Calculations on an O atom (bonded to 2 In and 2 Zn at 1.89 to 2.64 Å) in amorphous In-Ga-Zn oxide (In:Ga:Zn = 3:1:2) (defect-free, quenched sample 7) with DFT (r2SCAN) (remark: such values missed their lab check; a learned potential made the glass; the sign means little, as η is near 1) yield an electric quadrupole coupling constant C_Q of the O-17 nucleus of 1.42 MHz and a quadrupolar asymmetry parameter η_Q of 0.98. With HSE06 on r2SCAN geometries, we obtain for an O atom (bonded to 3 In; 2.87 Å from the defect) at an O vacancy (charge 0; the missing O was bonded to 4 In; nearest metals In at 2.0 Å, In at 2.0 Å, In at 2.5 Å, In at 3.0 Å and Zn at 3.4 Å) in amorphous oxide with a metal composition of In:Ga:Zn = 10:1:1 (remark: such values missed their lab check; a learned potential made the glass; it may ionize in a larger cell) an electric quadrupole coupling constant C_Q of the O-17 nucleus of 4.96 MHz. With DFT (r2SCAN), we obtain for an O atom (bonded to 2 In and 1 Ga; 3.86 Å from the defect) at interstitial H (charge -1; as H on metal; nearest metals Zn at 1.6 Å, In at 2.0 Å, Zn at 3.2 Å, Zn at 3.3 Å and In at 3.7 Å) in low-density amorphous structure of InGaZnO4 at 5.53 grams per cubic centimetre (remark: such values missed their lab check; a learned potential made the glass; usually not the lowest form at this charge) an electric quadrupole coupling constant C_Q of the O-17 nucleus of 3.28 MHz and a quadrupolar asymmetry parameter η_Q of 0.72. With LAK on r2SCAN geometries, we obtain for an O atom (bonded to 2 In and 2 Ga at 1.95 to 2.42 Å) in amorphous oxide with a metal composition of In:Ga:Zn = 2:2:1 (no defects, quench #5) (remark: such values missed their lab check; a learned potential made the glass) an electric quadrupole coupling constant C_Q of the O-17 nucleus of -1.90 MHz. Calculations on an O atom (bonded to 1 Ga and 3 Zn; 2.90 Å from the defect) at interstitial H (charge +1; as a hydroxyl; nearest metals Zn at 2.4 Å, In at 2.4 Å, Zn at 2.5 Å, Zn at 2.7 Å and Zn at 2.7 Å) in amorphous In-Ga-Zn oxide (In:Ga:Zn = 1:3:2) with LAK on r2SCAN geometries (remark: such values missed their lab check; a learned potential made the glass) yield an electric quadrupole coupling constant C_Q of the O-17 nucleus of -2.96 MHz. With DFT (r2SCAN), we obtain for an O atom (bonded to 3 In and 1 Zn; 2.63 Å from the defect) at an O vacancy (charge +2; the missing O was bonded to 3 In; nearest metals In at 2.2 Å, In at 2.5 Å, Ga at 2.7 Å, Zn at 2.7 Å and Zn at 2.8 Å) in amorphous oxide with a metal composition of In:Ga:Zn = 2:1:1 (remark: such values missed their lab check; a learned potential made the glass; includes a lasting rearrangement of the glass) an electric quadrupole coupling constant C_Q of the O-17 nucleus of -3.11 MHz and a quadrupolar asymmetry parameter η_Q of 0.89. With DFT (r2SCAN), we obtain for an O atom (bonded to 1 In, 1 Ga and 1 Zn; 2.97 Å from the defect) at an O vacancy holding one H (charge +1; as H on metal; the missing O was bonded to 1 In, 1 Ga and 2 Zn; nearest metals Zn at 2.0 Å, Zn at 2.0 Å, In at 2.2 Å, Ga at 2.5 Å and Zn at 3.4 Å) in amorphous In-Ga-Zn oxide (In:Ga:Zn = 1:1:2) (remark: such values missed their lab check; a learned potential made the glass) an electric quadrupole coupling constant C_Q of the O-17 nucleus of 5.88 MHz and a quadrupolar asymmetry parameter η_Q of 0.49. With DFT (r2SCAN), we obtain for an O atom (bonded to 4 In; 3.81 Å from the defect) at an O vacancy (charge 0; the missing O was bonded to 2 In and 2 Zn; nearest metals Zn at 1.6 Å, Zn at 1.8 Å, In at 1.9 Å, In at 2.8 Å and Zn at 2.9 Å) in amorphous oxide of In and Zn in the atomic ratio 1:3 (remark: such values missed their lab check; a learned potential made the glass) an electric quadrupole coupling constant C_Q of the O-17 nucleus of 3.56 MHz and a quadrupolar asymmetry parameter η_Q of 0.88.